BiSe2 (space group C2/m), sheet, 3 layers | HSE06+D3 | calculated electronic band gap 1.43 eV
Ga6PAs4Sb (space group Pmm2), neutral Sb-on-Ga antisite (site 3 of 6), 24-atom cell, from the pure elements | PBEsol (remark: doubtful) | defect formation energy 2.17 eV